Computed values

We ran r2SCAN+U on MnTiO3 in R3c and found that its density of states effective mass for electrons is 16 m0, its effective density of states in the conduction band at 300 K is 1.6e+21 cm⁻³, its gap to the next-higher conduction band in the same spin channel is 0.00 eV, its valence-band hole effective mass is 6.4 m0, its density-of-states mass md* for holes is 20 m0 and its valence-band effective DOS at 300 K is 2.2e+21 cm⁻³.